r²SCAN with HSE06's shift gives amorphous Si₀.₀₆Se₀.₉₄ (remark: a learned potential made the glass; this method failed a lab check: Tauc gap, between like materials) a calculated optical gap E_opt from Tauc extrapolation of 1.51 eV. r²SCAN with HSE06's shift predicts that amorphous silicon aluminum oxynitride (Al/(Si+Al) = 0.08, N/(N+O) = 0.25) (remark: a learned potential made the glass) has a calculated optical gap E_opt from Tauc extrapolation of 5.72 eV and a refractive index at 633 nm of 1.617.